Relaxed structures from a DFT study of these cases:
- MoCl5 adsorbed on a full inhibitor layer of trimethoxy(propyl)silane (bound by Si(nPr)(OMe)3 + H* → SiC5H13O2* + CH4O; 1.6 per nm²) on amorphous Ta2O5 with 4.7 OH per nm²
- the reaction O-H* + MoCl5 → O-MoCl4* + HCl at a full inhibitor layer of trimethoxy(propyl)silane (bound by Si(nPr)(OMe)3 + H* → SiC5H13O2* + CH4O; 1.6 per nm²) on amorphous Ta2O5 with 4.7 OH per nm²
- the reaction O-[C5H13O2Si]* + MoCl5 → O-MoCl4* + [C5H13O2Si]Cl at a full inhibitor layer of trimethoxy(propyl)silane (bound by Si(nPr)(OMe)3 + H* → SiC5H13O2* + CH4O; 1.6 per nm²) on amorphous Ta2O5 with 4.7 OH per nm²
- the reaction MoCl5 → MoCl4* + Cl* at a full inhibitor layer of trimethoxy(propyl)silane (bound by Si(nPr)(OMe)3 + H* → SiC5H13O2* + CH4O; 1.6 per nm²) on amorphous Ta2O5 with 4.7 OH per nm²
- MoCl5 adsorbed on a full inhibitor layer of trimethoxy(propyl)silane (bound by Si(nPr)(OMe)3 + H* → SiC5H13O2* + CH4O; 1.6 per nm²), less one molecule per cell, on amorphous Ta2O5 with 4.7 OH per nm²
- the reaction O-H* + MoCl5 → O-MoCl4* + HCl at a full inhibitor layer of trimethoxy(propyl)silane (bound by Si(nPr)(OMe)3 + H* → SiC5H13O2* + CH4O; 1.6 per nm²), less one molecule per cell, on amorphous Ta2O5 with 4.7 OH per nm²
- the reaction O-[C5H13O2Si]* + MoCl5 → O-MoCl4* + [C5H13O2Si]Cl at a full inhibitor layer of trimethoxy(propyl)silane (bound by Si(nPr)(OMe)3 + H* → SiC5H13O2* + CH4O; 1.6 per nm²), less one molecule per cell, on amorphous Ta2O5 with 4.7 OH per nm²
- the reaction MoCl5 → MoCl4* + Cl* at a full inhibitor layer of trimethoxy(propyl)silane (bound by Si(nPr)(OMe)3 + H* → SiC5H13O2* + CH4O; 1.6 per nm²), less one molecule per cell, on amorphous Ta2O5 with 4.7 OH per nm²

They can include metastable forms and reference structures, such as a clean host or a free molecule. Learned potentials proposed many of the starting structures, and made any amorphous part.

A slab (C5Cl5H24MoO68SiTa24, net moment 1 μB), relaxed in r2SCAN+rVV10 with the first 49 atoms held:
128
Lattice="11.1278 0 0 -0.443 11.4116 0 0 0 30" pbc="T T F"
H 3.724 9.519 6
H 2.882 7.387 6.176
O 2.842 9.295 6.318
O 2.924 6.495 6.567
H 0.595 9.244 6.573
H 1.854 0.684 7.546
O 0.745 9.534 7.479
H 6.773 5.905 7.679
O 9.882 7.999 7.74
O 7.698 6.181 7.752
O 4.599 10.291 7.785
O 2.536 0.328 8.125
O 4.84 5.154 8.054
Ta 2.679 9.712 8.248
Ta 3.183 6.081 8.387
O 7.596 0.341 8.471
O 9.711 10.951 8.577
H 5.228 4.593 8.747
O 1.61 5.16 8.701
O 10.525 2.332 8.774
O 10.202 5.142 8.752
Ta 9.133 6.652 8.841
O 3.209 7.957 8.753
Ta 5.841 0.005 9.033
O 1.934 2.64 8.963
Ta 10.502 9.309 9.037
O 4.866 1.625 9.154
Ta 9.224 1.087 9.33
Ta 0.371 3.85 9.551
O 7.918 2.576 9.663
O 1.227 9.525 9.707
Ta 3.028 1.444 9.814
O 8.508 8.423 9.819
O 3.427 10.754 9.916
O -0.254 7.551 10.129
O 3.652 5.793 10.381
O 8.093 5.995 10.474
O 5.946 4.169 10.618
O 5.814 10.594 10.649
Ta 7.89 4.029 10.814
O 9.86 3.814 10.904
O 9.649 0.663 11.041
O 5.704 8.032 10.97
O 10.435 9.963 11.014
O 1.763 1.004 11.234
O 3.557 2.826 11.165
O 1.224 3.877 11.188
Ta 7.494 7.897 11.373
O 2.809 8.551 11.393
Ta 0.806 8.425 11.546
Ta 4.328 4.608 11.558
Ta 4.375 9.512 11.617
Ta -0.2 11.407 12.202
O 1.233 6.775 12.429
O -0.057 2.023 12.546
O 7.683 9.419 12.468
O 3.746 11.212 12.5
O 8 3.5 12.58
Ta 1.937 2.719 12.717
O 10.172 8.091 12.668
O 0.999 9.983 12.718
O 5.378 5.455 12.935
Ta 10.031 3.587 12.965
O 2.915 4.604 12.966
O 9.953 5.427 12.974
O 7.666 6.83 13.001
O 4.816 9.021 13.359
O 3.544 2.284 13.687
O 9.74 11.084 13.702
O 1.6 0.873 13.758
O 0.763 3.92 13.807
Ta 1.741 5.834 14.034
Ta 3.441 0.358 14.068
Ta 9.642 7.016 14.056
Ta 8.228 10.156 14.145
O 7.225 0.023 14.171
O 3.066 7.144 14.308
Ta 6.48 5.957 14.37
O 9.378 3.155 14.741
O 0.146 6.712 14.881
O 8.676 8.496 14.948
O 2.898 10.062 14.982
O 8.353 5.678 15.121
Ta 4.016 8.537 15.18
O 5.666 7.29 15.279
O 4.85 0.803 15.396
O 6.297 4.378 15.432
O 2.081 5.154 15.827
Ta 6.561 0.356 15.928
Ta 8.083 3.793 15.922
O 5.423 9.815 16.13
O 8 10.739 16.128
O 7.332 2.065 16.3
H 2.984 2.418 16.398
H 1.419 0.455 16.572
H 5.944 9.274 16.765
H 0.506 2.779 16.918
O 3.401 7.987 16.864
H 8.205 10.129 16.852
H 0.454 7.56 17.247
H 2.996 0.024 17.261
Si 1.557 4.873 17.332
C 2.131 0.68 17.373
C 2.52 2.155 17.355
H 3.065 7.248 17.401
H 4.391 4.95 17.493
C 1.313 3.064 17.61
O 8.837 4.261 17.55
H 9.719 4.707 17.681
O 0.08 5.544 17.661
H 9.961 7.164 17.856
O 6.527 0.219 18.013
C -0.104 6.94 17.951
H 3.288 2.333 18.115
H 1.642 0.422 18.316
H 6.731 1.105 18.349
O 2.607 5.667 18.332
Cl 7.091 8.503 18.321
C 3.977 5.256 18.459
H 0.913 2.895 18.616
H 4.55 6.104 18.836
H 0.223 7.149 18.97
H 4.056 4.431 19.17
Cl 4.293 9.755 19.413
Cl 8.616 11.089 19.455
Mo 6.439 10.376 19.727
Cl 6.348 0.843 20.944
Cl 6.83 9.147 21.579

A slab (C5H24O68SiTa24), relaxed in r2SCAN+rVV10 with the first 49 atoms held:
122
Lattice="11.1278 0 0 -0.443 11.4116 0 0 0 27.5" pbc="T T F"
H 3.724 9.519 6
H 2.882 7.387 6.176
O 2.842 9.295 6.318
O 2.924 6.495 6.567
H 0.595 9.244 6.573
H 1.854 0.684 7.546
O 0.745 9.534 7.479
H 6.773 5.905 7.679
O 9.882 7.999 7.74
O 7.698 6.181 7.752
O 4.599 10.291 7.785
O 2.536 0.328 8.125
O 4.84 5.154 8.054
Ta 2.679 9.712 8.248
Ta 3.183 6.081 8.387
O 7.596 0.341 8.471
O 9.711 10.951 8.577
H 5.228 4.593 8.747
O 1.61 5.16 8.701
O 10.525 2.332 8.774
O 10.202 5.142 8.752
Ta 9.133 6.652 8.841
O 3.209 7.957 8.753
Ta 5.841 0.005 9.033
O 1.934 2.64 8.963
Ta 10.502 9.309 9.037
O 4.866 1.625 9.154
Ta 9.224 1.087 9.33
Ta 0.371 3.85 9.551
O 7.918 2.576 9.663
O 1.227 9.525 9.707
Ta 3.028 1.444 9.814
O 8.508 8.423 9.819
O 3.427 10.754 9.916
O -0.254 7.551 10.129
O 3.652 5.793 10.381
O 8.093 5.995 10.474
O 5.946 4.169 10.618
O 5.814 10.594 10.649
Ta 7.89 4.029 10.814
O 9.86 3.814 10.904
O 9.649 0.663 11.041
O 5.704 8.032 10.97
O 10.435 9.963 11.014
O 1.763 1.004 11.234
O 3.557 2.826 11.165
O 1.224 3.877 11.188
Ta 7.494 7.897 11.373
O 2.809 8.551 11.393
Ta 4.322 4.608 11.559
Ta 0.805 8.418 11.559
Ta 4.373 9.519 11.604
Ta -0.2 11.402 12.206
O 1.259 6.793 12.483
O 7.697 9.411 12.467
O 3.773 11.208 12.507
O -0.051 2.019 12.553
O 7.998 3.505 12.581
Ta 1.945 2.713 12.712
O 10.192 8.086 12.694
O 1.001 9.979 12.715
O 5.378 5.46 12.922
Ta 10.029 3.588 12.958
O 2.908 4.614 12.967
O 9.954 5.427 12.989
O 7.673 6.828 13.008
O 4.83 9.014 13.352
O 3.563 2.3 13.677
O 9.739 11.086 13.693
O 1.631 0.873 13.756
O 0.758 3.912 13.8
Ta 3.483 0.381 14.08
Ta 1.715 5.799 14.081
Ta 9.631 7.023 14.078
O 7.235 0.014 14.195
Ta 8.215 10.174 14.152
Ta 6.487 5.924 14.36
O 3.032 7.108 14.463
O 9.382 3.152 14.738
O 0.124 6.671 14.925
O 8.67 8.502 14.969
O 2.926 10.062 14.959
O 8.355 5.683 15.139
Ta 4.052 8.535 15.135
O 5.638 7.212 15.295
O 4.863 0.814 15.424
O 6.317 4.331 15.398
O 2.06 5.015 15.828
Ta 8.101 3.793 15.931
Ta 6.58 0.384 16.005
O 5.57 9.748 15.983
H 0.639 0.025 16.14
H 0.269 2.554 16.091
O 8.097 10.839 16.13
H 2.595 1.655 16.307
O 7.363 2.075 16.352
H 5.855 9.335 16.806
H 8.39 10.297 16.867
C 0.823 2.644 17.032
O 3.552 8.205 16.966
C 1.223 0.143 17.057
C 1.864 1.526 17.117
H 1.524 10.755 17.084
Si 1.473 4.374 17.196
H 4.329 3.81 17.36
H 1.054 7.094 17.451
O 8.828 4.271 17.57
H 4.22 5.57 17.558
H 9.754 4.638 17.704
O 0.147 5.231 17.722
H 3.462 8.815 17.7
H 0.085 2.501 17.832
H 10.439 7.107 17.787
H 0.545 0.011 17.905
O 5.979 11.384 17.908
H 2.449 1.626 18.037
C 4.006 4.61 18.033
C 0.259 6.627 18.035
O 2.619 4.504 18.349
H 6.782 0.586 18.553
H 4.564 4.537 18.968
H 0.467 6.744 19.1

A slab (C5H24O68SiTa24), relaxed in r2SCAN+rVV10 with the first 49 atoms held:
122
Lattice="11.1278 0 0 -0.443 11.4116 0 0 0 27.5" pbc="T T F"
H 3.724 9.519 6
H 2.882 7.387 6.176
O 2.842 9.295 6.318
O 2.924 6.495 6.567
H 0.595 9.244 6.573
H 1.854 0.684 7.546
O 0.745 9.534 7.479
H 6.773 5.905 7.679
O 9.882 7.999 7.74
O 7.698 6.181 7.752
O 4.599 10.291 7.785
O 2.536 0.328 8.125
O 4.84 5.154 8.054
Ta 2.679 9.712 8.248
Ta 3.183 6.081 8.387
O 7.596 0.341 8.471
O 9.711 10.951 8.577
H 5.228 4.593 8.747
O 1.61 5.16 8.701
O 10.525 2.332 8.774
O 10.202 5.142 8.752
Ta 9.133 6.652 8.841
O 3.209 7.957 8.753
Ta 5.841 0.005 9.033
O 1.934 2.64 8.963
Ta 10.502 9.309 9.037
O 4.866 1.625 9.154
Ta 9.224 1.087 9.33
Ta 0.371 3.85 9.551
O 7.918 2.576 9.663
O 1.227 9.525 9.707
Ta 3.028 1.444 9.814
O 8.508 8.423 9.819
O 3.427 10.754 9.916
O -0.254 7.551 10.129
O 3.652 5.793 10.381
O 8.093 5.995 10.474
O 5.946 4.169 10.618
O 5.814 10.594 10.649
Ta 7.89 4.029 10.814
O 9.86 3.814 10.904
O 9.649 0.663 11.041
O 5.704 8.032 10.97
O 10.435 9.963 11.014
O 1.763 1.004 11.234
O 3.557 2.826 11.165
O 1.224 3.877 11.188
Ta 7.494 7.897 11.373
O 2.809 8.551 11.393
Ta 0.807 8.43 11.547
Ta 4.326 4.608 11.556
Ta 4.377 9.514 11.618
Ta -0.208 11.405 12.212
O 1.241 6.777 12.438
O -0.049 2.021 12.549
O 7.695 9.408 12.47
O 3.769 11.205 12.517
O 8.003 3.508 12.582
Ta 1.946 2.712 12.712
O 10.192 8.091 12.685
O 0.993 9.98 12.722
O 5.382 5.455 12.922
Ta 10.039 3.591 12.956
O 2.913 4.609 12.963
O 9.961 5.43 12.978
O 7.682 6.823 13.002
O 4.831 9.006 13.36
O 3.553 2.29 13.68
O 9.709 11.103 13.691
O 1.617 0.869 13.76
O 0.767 3.917 13.807
Ta 1.727 5.828 14.033
Ta 3.465 0.368 14.086
Ta 9.637 7.021 14.064
Ta 8.202 10.162 14.162
O 6.713 11.342 14.218
Ta 6.491 5.932 14.357
O 3.037 7.144 14.351
O 9.389 3.146 14.732
O 0.135 6.683 14.903
O 8.675 8.499 14.965
O 2.894 10.055 14.978
O 8.367 5.677 15.14
Ta 4.028 8.537 15.163
O 5.659 7.245 15.26
O 6.319 4.344 15.407
O 4.81 0.826 15.453
O 2.113 5.125 15.823
H 0.905 2.343 15.869
Ta 8.099 3.78 15.913
Ta 6.533 0.37 16.017
O 5.434 9.777 16.135
O 8.05 10.806 16.14
O 7.352 2.061 16.294
H 0.091 11.404 16.433
H 2.219 0.359 16.823
C 0.893 2.078 16.93
O 3.517 8.017 16.911
H 8.308 10.243 16.873
H 5.522 9.476 17.048
C 1.179 0.59 17.081
H 11.003 2.29 17.278
Si 1.749 4.758 17.337
H 2.918 2.669 17.406
H 0.587 7.247 17.393
H 3.326 7.175 17.367
H 10.011 6.782 17.532
O 8.842 4.2 17.573
C 1.897 2.954 17.694
H 9.785 4.482 17.703
O 0.203 5.217 17.765
O 6.437 0.053 17.942
C -0.116 6.61 17.93
H 1.039 0.261 18.115
O 2.783 5.689 18.237
H 6.847 0.693 18.529
H 1.82 2.766 18.772
H -0.103 6.859 18.994
C 2.811 5.644 19.658
H 3.403 4.792 20.001
H 3.272 6.564 20.019
H 1.803 5.567 20.077

A slab (C5Cl5H24MoO68SiTa24, net moment 1 μB), relaxed in r2SCAN+rVV10 with the first 49 atoms held:
128
Lattice="11.1278 0 0 -0.443 11.4116 0 0 0 30" pbc="T T F"
H 3.724 9.519 6
H 2.882 7.387 6.176
O 2.842 9.295 6.318
O 2.924 6.495 6.567
H 0.595 9.244 6.573
H 1.854 0.684 7.546
O 0.745 9.534 7.479
H 6.773 5.905 7.679
O 9.882 7.999 7.74
O 7.698 6.181 7.752
O 4.599 10.291 7.785
O 2.536 0.328 8.125
O 4.84 5.154 8.054
Ta 2.679 9.712 8.248
Ta 3.183 6.081 8.387
O 7.596 0.341 8.471
O 9.711 10.951 8.577
H 5.228 4.593 8.747
O 1.61 5.16 8.701
O 10.525 2.332 8.774
O 10.202 5.142 8.752
Ta 9.133 6.652 8.841
O 3.209 7.957 8.753
Ta 5.841 0.005 9.033
O 1.934 2.64 8.963
Ta 10.502 9.309 9.037
O 4.866 1.625 9.154
Ta 9.224 1.087 9.33
Ta 0.371 3.85 9.551
O 7.918 2.576 9.663
O 1.227 9.525 9.707
Ta 3.028 1.444 9.814
O 8.508 8.423 9.819
O 3.427 10.754 9.916
O -0.254 7.551 10.129
O 3.652 5.793 10.381
O 8.093 5.995 10.474
O 5.946 4.169 10.618
O 5.814 10.594 10.649
Ta 7.89 4.029 10.814
O 9.86 3.814 10.904
O 9.649 0.663 11.041
O 5.704 8.032 10.97
O 10.435 9.963 11.014
O 1.763 1.004 11.234
O 3.557 2.826 11.165
O 1.224 3.877 11.188
Ta 7.494 7.897 11.373
O 2.809 8.551 11.393
Ta 4.328 4.612 11.55
Ta 0.811 8.428 11.545
Ta 4.379 9.517 11.622
Ta -0.202 11.403 12.214
O 1.227 6.753 12.399
O 7.708 9.399 12.473
O 3.778 11.209 12.523
O -0.06 2.02 12.569
O 8.002 3.463 12.565
Ta 1.937 2.716 12.712
O 10.213 8.087 12.723
O 0.996 9.978 12.721
O 5.365 5.545 12.865
Ta 10.012 3.583 12.974
O 2.914 4.609 12.952
O 9.893 5.421 13.011
O 7.694 6.829 13.016
O 4.843 9.003 13.361
O 3.55 2.307 13.687
O 9.719 11.102 13.695
O 1.631 0.871 13.757
O 0.75 3.929 13.796
Ta 1.741 5.835 14.006
Ta 3.486 0.391 14.092
Ta 9.637 7.023 14.092
Ta 8.211 10.167 14.169
O 6.737 11.352 14.218
Ta 6.491 5.939 14.314
O 2.985 7.213 14.317
O 9.334 3.234 14.776
O 0.142 6.634 14.902
O 8.676 8.501 14.978
O 2.909 10.084 15.001
O 6.375 4.179 15.074
Ta 4.023 8.55 15.163
O 8.306 5.732 15.257
O 5.593 7.166 15.272
O 4.847 0.845 15.447
O 2.259 5.09 15.744
H 0.836 2.337 15.851
Ta 6.558 0.37 16.033
Ta 8.021 3.817 15.955
O 5.476 9.76 16.099
O 8.066 10.803 16.149
O 7.439 2.046 16.306
H 0.287 0.041 16.506
H 2.013 0.272 16.795
C 0.838 2.1 16.918
O 3.523 8.01 16.904
H 8.333 10.243 16.883
H 5.587 9.446 17.006
C 1.014 0.598 17.101
H 10.978 2.389 17.295
H 2.916 2.552 17.334
Si 1.9 4.721 17.257
H 0.952 7.282 17.303
H 10.337 6.995 17.448
H 3.432 7.153 17.366
C 1.924 2.916 17.635
O 9.155 4.295 17.612
H 10.135 4.627 17.561
O 0.364 5.294 17.615
C 0.189 6.713 17.831
O 6.413 0.062 17.931
Cl 6.376 4.389 18.028
H 0.898 0.314 18.151
O 2.964 5.599 18.162
H 6.858 0.648 18.556
H 1.858 2.758 18.718
H 0.234 6.918 18.902
Cl 8.249 6.687 19.342
Cl 8.457 2.052 19.505
Mo 8.307 4.382 19.488
C 3.122 5.448 19.571
H 3.622 4.503 19.8
H 3.743 6.268 19.929
H 2.157 5.479 20.086
Cl 10.384 4.519 20.418
Cl 6.978 4.314 21.303

A slab (C5Cl5H24MoO68SiTa24, net moment 1 μB), relaxed in r2SCAN+rVV10 with the first 49 atoms held:
128
Lattice="11.1278 0 0 -0.443 11.4116 0 0 0 30" pbc="T T F"
H 3.724 9.519 6
H 2.882 7.387 6.176
O 2.842 9.295 6.318
O 2.924 6.495 6.567
H 0.595 9.244 6.573
H 1.854 0.684 7.546
O 0.745 9.534 7.479
H 6.773 5.905 7.679
O 9.882 7.999 7.74
O 7.698 6.181 7.752
O 4.599 10.291 7.785
O 2.536 0.328 8.125
O 4.84 5.154 8.054
Ta 2.679 9.712 8.248
Ta 3.183 6.081 8.387
O 7.596 0.341 8.471
O 9.711 10.951 8.577
H 5.228 4.593 8.747
O 1.61 5.16 8.701
O 10.525 2.332 8.774
O 10.202 5.142 8.752
Ta 9.133 6.652 8.841
O 3.209 7.957 8.753
Ta 5.841 0.005 9.033
O 1.934 2.64 8.963
Ta 10.502 9.309 9.037
O 4.866 1.625 9.154
Ta 9.224 1.087 9.33
Ta 0.371 3.85 9.551
O 7.918 2.576 9.663
O 1.227 9.525 9.707
Ta 3.028 1.444 9.814
O 8.508 8.423 9.819
O 3.427 10.754 9.916
O -0.254 7.551 10.129
O 3.652 5.793 10.381
O 8.093 5.995 10.474
O 5.946 4.169 10.618
O 5.814 10.594 10.649
Ta 7.89 4.029 10.814
O 9.86 3.814 10.904
O 9.649 0.663 11.041
O 5.704 8.032 10.97
O 10.435 9.963 11.014
O 1.763 1.004 11.234
O 3.557 2.826 11.165
O 1.224 3.877 11.188
Ta 7.494 7.897 11.373
O 2.809 8.551 11.393
Ta 4.328 4.612 11.55
Ta 0.811 8.429 11.545
Ta 4.379 9.517 11.623
Ta -0.202 11.403 12.215
O 1.227 6.752 12.397
O 7.709 9.398 12.473
O 3.778 11.209 12.522
O -0.061 2.02 12.57
O 8.001 3.463 12.565
Ta 1.937 2.717 12.713
O 10.215 8.087 12.724
O 0.996 9.979 12.72
O 5.365 5.543 12.867
Ta 10.01 3.582 12.978
O 2.914 4.609 12.95
O 9.892 5.421 13.011
O 7.694 6.829 13.016
O 4.843 9.004 13.362
O 3.55 2.308 13.686
O 9.72 11.103 13.695
O 1.63 0.872 13.758
O 0.75 3.929 13.797
Ta 1.741 5.835 14.003
Ta 3.486 0.392 14.091
Ta 9.638 7.022 14.092
Ta 8.211 10.166 14.169
O 6.736 11.348 14.216
Ta 6.492 5.94 14.314
O 2.982 7.216 14.315
O 9.335 3.241 14.779
O 0.143 6.632 14.902
O 8.676 8.5 14.978
O 2.908 10.085 15.001
O 6.375 4.18 15.078
Ta 4.022 8.552 15.162
O 8.306 5.734 15.259
O 5.593 7.167 15.27
O 4.845 0.846 15.446
O 2.266 5.088 15.738
H 0.798 2.327 15.854
Ta 6.557 0.37 16.032
Ta 8.018 3.82 15.961
O 5.472 9.761 16.102
O 8.064 10.8 16.148
O 7.444 2.044 16.293
H 0.232 0.041 16.535
H 1.969 0.247 16.778
C 0.822 2.092 16.922
O 3.521 8.006 16.903
H 8.332 10.243 16.884
H 5.582 9.448 17.009
C 0.983 0.59 17.109
Si 1.913 4.704 17.247
H 10.975 2.395 17.321
H 2.915 2.528 17.283
H 0.957 7.266 17.29
H 3.438 7.148 17.361
H 10.345 6.98 17.474
C 1.934 2.897 17.613
O 9.184 4.291 17.612
H 10.173 4.631 17.555
O 0.373 5.278 17.606
C 0.204 6.697 17.834
O 6.414 0.073 17.929
Cl 6.426 4.383 18.03
H 0.89 0.313 18.162
O 2.972 5.579 18.159
H 6.882 0.647 18.552
H 1.896 2.733 18.696
H 0.273 6.896 18.904
Cl 8.323 6.643 19.434
Cl 8.519 1.991 19.469
Mo 8.383 4.331 19.488
C 3.153 5.41 19.563
H 3.656 4.463 19.771
H 3.78 6.226 19.92
H 2.197 5.437 20.093
Cl 10.467 4.416 20.395
Cl 7.018 4.23 21.273

A slab (C5H24O68SiTa24), relaxed in r2SCAN+rVV10 with the first 49 atoms held:
122
Lattice="11.1278 0 0 -0.443 11.4116 0 0 0 27.5" pbc="T T F"
H 3.724 9.519 6
H 2.882 7.387 6.176
O 2.842 9.295 6.318
O 2.924 6.495 6.567
H 0.595 9.244 6.573
H 1.854 0.684 7.546
O 0.745 9.534 7.479
H 6.773 5.905 7.679
O 9.882 7.999 7.74
O 7.698 6.181 7.752
O 4.599 10.291 7.785
O 2.536 0.328 8.125
O 4.84 5.154 8.054
Ta 2.679 9.712 8.248
Ta 3.183 6.081 8.387
O 7.596 0.341 8.471
O 9.711 10.951 8.577
H 5.228 4.593 8.747
O 1.61 5.16 8.701
O 10.525 2.332 8.774
O 10.202 5.142 8.752
Ta 9.133 6.652 8.841
O 3.209 7.957 8.753
Ta 5.841 0.005 9.033
O 1.934 2.64 8.963
Ta 10.502 9.309 9.037
O 4.866 1.625 9.154
Ta 9.224 1.087 9.33
Ta 0.371 3.85 9.551
O 7.918 2.576 9.663
O 1.227 9.525 9.707
Ta 3.028 1.444 9.814
O 8.508 8.423 9.819
O 3.427 10.754 9.916
O -0.254 7.551 10.129
O 3.652 5.793 10.381
O 8.093 5.995 10.474
O 5.946 4.169 10.618
O 5.814 10.594 10.649
Ta 7.89 4.029 10.814
O 9.86 3.814 10.904
O 9.649 0.663 11.041
O 5.704 8.032 10.97
O 10.435 9.963 11.014
O 1.763 1.004 11.234
O 3.557 2.826 11.165
O 1.224 3.877 11.188
Ta 7.494 7.897 11.373
O 2.809 8.551 11.393
Ta 4.324 4.61 11.56
Ta 0.806 8.418 11.557
Ta 4.374 9.515 11.605
Ta -0.2 11.401 12.209
O 1.252 6.791 12.477
O 7.697 9.418 12.461
O 3.779 11.207 12.515
O -0.046 2.019 12.557
O 8.002 3.506 12.581
Ta 1.95 2.711 12.711
O 10.185 8.093 12.693
O 0.997 9.977 12.721
O 5.376 5.466 12.925
Ta 10.036 3.592 12.955
O 2.91 4.609 12.964
O 9.956 5.433 12.989
O 7.67 6.831 13.005
O 4.812 8.991 13.346
O 3.575 2.3 13.681
O 9.733 11.099 13.696
O 1.642 0.872 13.756
O 0.764 3.914 13.796
Ta 3.497 0.388 14.086
Ta 1.718 5.802 14.076
Ta 9.633 7.026 14.077
Ta 8.207 10.178 14.145
O 6.773 11.394 14.226
Ta 6.484 5.934 14.364
O 3.061 7.086 14.425
O 9.395 3.173 14.737
O 0.129 6.686 14.922
O 8.649 8.503 14.965
O 2.934 10.063 14.972
O 8.353 5.694 15.134
Ta 4.034 8.529 15.144
O 5.653 7.23 15.312
O 4.87 0.796 15.445
O 6.317 4.345 15.401
O 2.057 5.024 15.827
Ta 8.105 3.801 15.928
O 5.548 9.71 16.006
H 0.647 0.023 16.129
Ta 6.583 0.386 16.055
H 0.283 2.556 16.07
O 8.062 10.808 16.153
H 2.602 1.646 16.311
O 7.381 2.077 16.309
H 6.212 9.106 16.36
O 3.432 8.126 16.931
H 8.468 10.368 16.904
C 0.827 2.645 17.017
C 1.217 0.143 17.054
C 1.863 1.523 17.116
H 1.514 10.751 17.094
Si 1.475 4.375 17.192
H 4.328 3.716 17.432
H 1.025 7.098 17.446
H 4.239 5.489 17.492
O 8.829 4.279 17.565
H 9.759 4.634 17.703
O 0.145 5.224 17.723
H 3.312 8.706 17.684
H 0.079 2.502 17.809
H 10.415 7.088 17.808
H 0.528 0.018 17.895
O 6.372 0.108 17.943
H 2.441 1.624 18.04
C 4.01 4.57 18.038
C 0.245 6.62 18.04
O 2.618 4.505 18.347
H 5.64 10.725 18.392
H 4.559 4.559 18.979
H 0.465 6.735 19.103

A slab (C5Cl5H24MoO68SiTa24, net moment 1 μB), relaxed in r2SCAN+rVV10 with the first 49 atoms held:
128
Lattice="11.1278 0 0 -0.443 11.4116 0 0 0 30" pbc="T T F"
H 3.724 9.519 6
H 2.882 7.387 6.176
O 2.842 9.295 6.318
O 2.924 6.495 6.567
H 0.595 9.244 6.573
H 1.854 0.684 7.546
O 0.745 9.534 7.479
H 6.773 5.905 7.679
O 9.882 7.999 7.74
O 7.698 6.181 7.752
O 4.599 10.291 7.785
O 2.536 0.328 8.125
O 4.84 5.154 8.054
Ta 2.679 9.712 8.248
Ta 3.183 6.081 8.387
O 7.596 0.341 8.471
O 9.711 10.951 8.577
H 5.228 4.593 8.747
O 1.61 5.16 8.701
O 10.525 2.332 8.774
O 10.202 5.142 8.752
Ta 9.133 6.652 8.841
O 3.209 7.957 8.753
Ta 5.841 0.005 9.033
O 1.934 2.64 8.963
Ta 10.502 9.309 9.037
O 4.866 1.625 9.154
Ta 9.224 1.087 9.33
Ta 0.371 3.85 9.551
O 7.918 2.576 9.663
O 1.227 9.525 9.707
Ta 3.028 1.444 9.814
O 8.508 8.423 9.819
O 3.427 10.754 9.916
O -0.254 7.551 10.129
O 3.652 5.793 10.381
O 8.093 5.995 10.474
O 5.946 4.169 10.618
O 5.814 10.594 10.649
Ta 7.89 4.029 10.814
O 9.86 3.814 10.904
O 9.649 0.663 11.041
O 5.704 8.032 10.97
O 10.435 9.963 11.014
O 1.763 1.004 11.234
O 3.557 2.826 11.165
O 1.224 3.877 11.188
Ta 7.494 7.897 11.373
O 2.809 8.551 11.393
Ta 4.325 4.61 11.561
Ta 0.806 8.412 11.559
Ta 4.373 9.517 11.613
Ta -0.197 11.406 12.195
O -0.062 2.023 12.544
O 1.254 6.791 12.479
O 7.687 9.422 12.466
O 3.741 11.21 12.501
O 7.995 3.503 12.58
Ta 1.936 2.719 12.711
O 10.181 8.089 12.684
O 1.003 9.982 12.714
O 5.379 5.458 12.933
Ta 10.026 3.587 12.963
O 2.911 4.607 12.97
O 9.954 5.431 12.976
O 7.668 6.833 13.004
O 4.829 9.035 13.359
O 1.597 0.87 13.742
O 3.545 2.281 13.679
O 9.75 11.078 13.7
O 0.756 3.916 13.801
O 7.237 0.06 14.136
Ta 3.43 0.358 14.067
Ta 1.734 5.805 14.086
Ta 9.644 7.012 14.07
Ta 8.235 10.161 14.141
Ta 6.487 5.942 14.37
O 3.068 7.106 14.413
O 9.374 3.16 14.738
O 0.137 6.687 14.913
O 8.676 8.506 14.949
O 2.935 10.059 14.969
O 8.356 5.679 15.121
Ta 4.052 8.523 15.169
O 5.677 7.272 15.293
O 4.856 0.812 15.391
O 6.306 4.364 15.425
O 2.051 5.049 15.839
Ta 6.578 0.381 15.873
Ta 8.089 3.792 15.938
H 0.474 0.215 16.035
H 2.496 1.781 16.142
O 5.522 9.807 16.062
O 8.034 10.789 16.113
H 0.152 2.673 16.216
O 7.354 2.053 16.3
H 6.007 9.301 16.741
H 8.243 10.162 16.826
H 1.422 10.827 16.778
C 1.152 0.234 16.892
O 3.491 8.144 16.931
C 1.837 1.592 17.004
C 0.812 2.725 17.09
Si 1.454 4.457 17.234
H 0.882 7.221 17.43
H 4.319 3.842 17.559
O 8.833 4.271 17.554
H 4.225 5.618 17.572
H 9.751 4.663 17.706
O 0.104 5.303 17.708
H 3.267 8.624 17.739
H 0.56 0.043 17.789
H 2.499 1.608 17.876
H 10.311 7.125 17.949
O 6.435 0.144 18
H 0.169 2.55 17.963
C 3.979 4.712 18.131
C 0.177 6.692 18.074
O 2.578 4.648 18.392
Cl 7.361 8.903 18.551
H 4.494 4.728 19.091
H 0.488 6.781 19.115
Cl 2.461 10.015 19.376
Cl 9.46 0.074 19.497
Mo 6.789 11.071 19.454
H 3.522 9.926 20.119
Cl 6.893 1.551 20.703
Cl 5.57 9.898 21.02
